Computed values

* ThPtGe₂Si (I4mm): r2SCAN+rVV10 net moment 0.00 μB per atom
* GaAs containing 10^20 Be atoms/cm³, grown at 900 °C and anion richness 0.65 (0 = anion-poor, 1 = anion-rich): VASP (PBEsol with hybrid band edges) (remark: in holes, at the solubility limit) log10 of the doping limit per cm³ 20.24
* SrCu₂Si₂(112) slab (I4/mmm): r²SCAN work function 3.85 eV
* AgGeI₃ (P3m1): HSE computed band gap 1.23 eV